DFT results

ZnAg4Ca (space group Pmma) by r²SCAN => quadrupole coupling size (Zn) 9.35 MHz, highest NQR line (Zn) 2.58 MHz